LuCuO2 (No. 166), +2% biaxial strain in the (10-10) plane, other dimensions held | HSE06 | calculated minimum direct band gap 4.150 eV | strain-induced change in total energy 12.14 meV per atom | avg. in-plane stress (+ = tension) 6.329 GPa
RbO (No. 71) | LDA | calculated minimum direct band gap 1.862 eV
Na2AgPO4 (I-42m) | HSE06 | calculated minimum direct band gap 4.413 eV
half-Heusler YPdSb (No. 216), -3.6% biaxial strain in the (001) plane | HSE06 | calculated minimum direct band gap 1.197 eV